Calculated properties

According to r2SCAN, Cl in fcc Au at the Σ = 11 symmetric tilt boundary, GB plane (113), rotation axis [1$\bar{1}$0] (Au-site substitution at the site of greatest compression, GB area per solute 0.71 nm²) (remark: this method missed its lab check) has a solute binding energy relative to a substitutional site in bulk Au, negative if bound of 0.01 eV.